AgCd2GaS4 (Pmn21) by r²SCAN -> static relative permittivity 8.9
GaErO$_{3}$ (P6$_{3}$cm, hexagonal) by r²SCANh -> static relative permittivity 11.7
AlGaCu$_{2}$S$_{4}$ (I$\bar{4}$, tetragonal) by HSE -> static relative permittivity 8.0
Sn$_{3}$Ti$_{2}$O$_{10}$ (Cmm2, orthorhombic) by r²SCAN -> static relative permittivity 88.8
CrAl$_{3}$O$_{6}$ (R3, rhombohedral) by r²SCAN+U, with HSE06's ε∞ -> static relative permittivity 10.1
TmCu3S3 (R-3) by HSE -> static relative permittivity 13.9
calcium ferrite-type CaAl2O4 (Pnma) by r²SCAN0 -> static relative permittivity 10.6
orthorhombic GaFeO$_{3}$ by r²SCAN+U, with HSE06's ε∞ -> static relative permittivity 17.1
V$_{2}$Si$_{2}$O$_{7}$ (P$\bar{1}$, triclinic) by r²SCAN+U, with HSE06's ε∞ -> static relative permittivity 9.4
GaGd$_{3}$O$_{6}$ (Cmc2$_{1}$, orthorhombic) by r²SCAN, with HSE06's ε∞ -> static relative permittivity 14.5 [measured: Gd0.3Ga0.1O0.6 (alloy): static permittivity 20.8 (film, stack on GaAs including 1 nm Ga2O3 template layer, quasi-static C-V)]
Mg2(BO3)F (Pnma) by GGA-PBEsol -> static relative permittivity 7.7
2H-CuYO$_{2}$ by r²SCANh -> static relative permittivity 9.7
Ga3AlO6 (R-3) by r²SCANh -> static relative permittivity 12.7
YAlO3 (Pnma) by PBE0 -> static relative permittivity 16.6 [measured: static permittivity 15.7 (at microwave frequency)]
ZnBeO2 (Pna21) by r²SCANh -> static relative permittivity 8.1
Na$_{4}$MgInP$_{3}$O$_{12}$ (R3c, rhombohedral) by HSE -> static relative permittivity 9.1
MgBeGe2As4 (I-4) by B3LYP -> static relative permittivity 12.4
Y2TiO5 (Pnma) by r²SCAN -> static relative permittivity 28.4
WSn$_{3}$O$_{6}$ (P1, triclinic) by r²SCAN -> static relative permittivity 8.6
Si2ON2 (Cmc21) by HSE -> static relative permittivity 5.9 [measured: static permittivity 4.8 (ceramic, at 10 GHz)]
Cu2CdSiTe2S2 (Fmm2) by HSE -> static relative permittivity 10.5
Mo$_{2}$O$_{3}$ (R$\bar{3}$c, rhombohedral) by r²SCAN+U, with HSE06's ε∞ -> static relative permittivity 11.5
MgO (F-43m) by r²SCAN -> static relative permittivity 5.6 [measured: MgO (phase not stated): static permittivity 9.8 (single crystal, 80 K, at 8 GHz)]
MgAl2O4 spinel (Fd-3m) by PBE0 -> static relative permittivity 8.0 [measured: static permittivity 8.5 (spinel)]
Dy$_{2}$BaS$_{4}$ (I4$_{1}$/amd, tetragonal) by HSE -> static relative permittivity 16.5
VSr$_{3}$O$_{6}$ (Cmc2$_{1}$, orthorhombic) by r²SCAN, with HSE06's ε∞ -> static relative permittivity 10.8
PbBaSi$_{2}$O$_{6}$ (Cmcm, orthorhombic) by r²SCAN -> static relative permittivity 9.7
NaNbO2 (P63/mmc) by r²SCANh -> static relative permittivity 10.4
AlCo$_{2}$Na$_{3}$O$_{6}$ (P$\bar{3}$m1, trigonal) by r²SCAN+U -> static relative permittivity 7.9
SnO$_{2}$ (P3$_{1}$21, trigonal) by HSE -> static relative permittivity 6.2 [measured: SnO2 (cassiterite, P42/mnm): static permittivity 14 (natural mineral grains)]
Pb3CrO6 (Cmc21) by r²SCAN -> static relative permittivity 21.1
ZnO by r²SCAN -> static relative permittivity 9.1 [measured: static permittivity 8.2 (hexagonal)]